Computed values

| Compound | Symmetry | Functional | Remark | Result | lab value |
|---|---|---|---|---|---|
| TaW2Ti | #44 | r²SCAN+SOC | - | density of states within about 0.4 eV of the Fermi energy 0.872 states/eV per atom | - |
| ZnZr2N | #160 | PET-OMat-S (machine-learned potential) | - | bulk modulus B 108 GPa | - |
| TaNi2B2 | I4/mmm | PBEsol+SOC | - | density of states within about 0.2 eV of the Fermi energy 0.567 states/eV per atom | - |
| HfSn2S6 | #148 | HSE06+D3(BJ) | without LO-TO splitting | maximum zone-center phonon frequency (no LO-TO splitting) 343 cm-1 | - |
| B2 CoGa | #221 | optB88-vdW | - | density of states within about 0.2 eV of the Fermi energy 0.780 states/eV per atom; mean magnitude of the group velocity on the Fermi surface 2.497 10⁵ m/s | - |
| SrSnSeO6 | #149 | PBE0-1/3 | - | lowest zone-center optical phonon frequency (negative if imaginary) 128.0 cm-1 | - |
| AgZnHgI5 | P1 | AM05+U | doubtful: it includes the strain energy of another functional's geometry | energy of mixing ΔE_mix (reference states: AgHg2I5 and AgZn2I5, both in space group P1) -6.793 meV atom⁻¹ | - |
| CaLaSi2 | #38 | HSE12 | without LO-TO splitting | maximum zone-center phonon frequency (no LO-TO splitting) 346 cm-1 | - |
| Hf3TaP4 | #156 | r2SCAN meta-GGA | - | density of states within about 0.2 eV of the Fermi energy 0.316 states/eV per atom | - |
| KH2N | #8 | HSE06 hybrid DFT | - | density ρ 1.611 g/cm³; mean NN distance 1.442 Å; lattice constant a 6.930 Å; b 4.560 Å; c 3.804 Å; conventional unit cell angle β 109.1 ° | KH2N (P21/m): density = 1.64 g/cm³ (298 K) |
| PdRh3Co6 | #38 | BEEF-vdW | doubtful: it includes the strain energy of another functional's geometry | energy of mixing ΔE_mix (reference states: Rh2Co3 and Pd2Co3, both in space group I4/mmm) 19.63 meV atom⁻¹ | - |
| RhGe2 | #140 | optB88-vdW | - | lowest zone-center optical phonon frequency (negative if imaginary) 89.95 cm-1 | - |
| Ti4Cr4C3N | #107 | rSCAN | - | density of states within about 0.4 eV of the Fermi energy 0.392 states/eV per atom | - |
| Cs2MgSiS4 | #121 | DFT (PBEsol) | - | Debye temperature ΘD from the average sound velocity 205.4 K | - |
| Al2SnI6 | R3 | PBEsol+D3(BJ) | - | bulk modulus B 21 GPa | - |
| Ba4PbTeSe4 | I4/m | r2SCAN meta-GGA | - | one-third of the trace of the high-frequency dielectric tensor 6.347; isotropically averaged refractive index n(λ → ∞) 2.519; birefringence (ne − no) 0.338 | - |